ωB97X-D3(BJ) run on gaseous Co(CO)2(NO)(NMe3)⁺, doublet, cation of: dicarbonyl(nitrosyl)(trimethylamine)cobalt finished: widest angle at cobalt between Co–C and Co–N bonds = 109 deg, bond angle ∠(N–Co–N) = 134 deg